Formula, Symmetry, Case, Theory, Remark, Result
VRh, Cmmm, "(100)-oriented surface, 14.4 Å slab", GGA-PBEsol, -, surface energy 3.23 J/m2
Cu2InAlSSe3, P1, "neutral Xe interstitial defect, 40 atoms/cell", r²SCAN, -, largest shift of a host atom 1.804 Å
titanium monotelluride, I41md, "neutral vacancy on the Te sublattice, Ti-rich case, periodic cell with 36 atoms", GGA-PBEsol, -, defect formation energy 2.46 eV
Ca3InGa, -, "(001) film, about 8 Å thick ({110} on the underlying tetragonal axes), with Ba for the outermost Ca", GGA-PBEsol, -, mean distance to the nearest neighbour 3.174 Å; height between the outermost atoms 6.427 Å; distance from a replaced site to the nearest atom of the rest of the film 3.232 Å
KNbO3, Amm2, "As substituting for O (6-fold site), 1 in 18", GW (G₀W₀@r2SCAN), -, theoretical widest gap near the Fermi level 1.851 eV; theoretical gap between filled and empty levels 1.851 eV
Sr3SiO5, P4/ncc, "H substituting for O (5-fold site), 1 in 20", r²SCAN, -, substitution energy 6.49 eV
LiInSi2O6, C2/c, "(001)-oriented surface, 10.1 Å slab", DFT-LDA, -, ionization energy 6.32 eV
MgCdSSe, Pmn21, -, HSEsol, -, theoretical band gap 2.28 eV
Pd3Ni4Ge4, Imm2, "Al substitutional on Ge (9-fold site), 1 of 12 replaced", HSE, -, substitution energy -0.65 eV
silicon monotelluride, R-3m, "Al substitutional on Si, 1 of 14 replaced", rVV10, -, density of states within about 0.4 eV of the Fermi level 0.116 states/eV per atom
Ti2CoAl, I4/mmm, "neutral antisite Al on the Co sublattice, 32 atoms/cell", r²SCAN, "doubtful: the cells may be in different spin or electronic states, so their differences needn't come from the stated change", density of states within about 0.4 eV of the Fermi level 0.804 states/eV per atom; spin polarisation near the Fermi level 8.42 %; net spin moment of the cell 5.747 μB
Ca2AsH, P4/nmm, "(001)-oriented surface, 8.1 Å slab", HSE03, -, theoretical smallest direct gap 1.927 eV
ZrTa5Mo6, Immm, -, PET-OMat-S (machine-learned potential), -, volume 17.1 Å³/atom
HfTiMn4, F-43m, -, GGA-PBEsol, -, density of states within about 0.4 eV of the Fermi level 1.213 states/eV per atom; spin polarisation near the Fermi level 22.48 %; largest spin moment on one atom 0.682 μB
LaVOSe2, C2/m, "Sn substitutional on vanadium (12-fold site), 1 of 6 replaced", PBEsol+DMFT, -, largest lasting moment of a d shell in the paramagnet 2.353 μB; largest instantaneous moment of a d shell 2.660 μB
Ba3O2, I41md, -, MACE-MPA-0 (machine-learned potential), -, energy of formation -2.02 eV/atom
Mn2Ga3, P4/m, "(110)-oriented surface, 8.5 Å slab", PBEsol+DMFT, -, largest lasting moment of a d shell in the paramagnet 3.758 μB; largest instantaneous moment of a d shell 3.850 μB
V4Rh5, I4/mmm, "(110)-oriented surface, 11.3 Å slab", r²SCAN, -, mean distance to the nearest neighbour 2.576 Å; distance between the film's outermost nuclei 9.570 Å; shortest distance between two atoms 2.522 Å
Co5GeSi4, P4/m, "(110)-oriented surface, 13.6 Å slab", r²SCAN, -, work function 4.65 eV
In3BN4, P63mc, "C substitutional on N (site 1 of 2), 1 of 16 replaced", r2SCAN+SOC, -, theoretical gap between filled and empty levels 0.000 eV
TbNi4Au, F-43m, "neutral vacancy on the Tb sublattice, 24-atom supercell, referenced to the pure elements", r²SCAN, -, defect formation energy 5.30 eV
TaMoSe4, Pm, "2D sheet, 2 ML", rVV10, -, cleavage energy 0.52 J/m2
titanium(III) sulfide, P-31c, -, AM05, -, density of states within about 0.4 eV of the Fermi level 0.665 states/eV per atom
Co7Ni5, Pmm2, "neutral vacancy on the Co sublattice (site 1 of 5), 36 atoms/cell", GAM, -, density of states within about 0.4 eV of the Fermi level 1.138 states/eV per atom; spin polarisation near the Fermi level -76.97 %; net spin moment of the cell 45.8 μB; largest spin moment on one atom 1.871 μB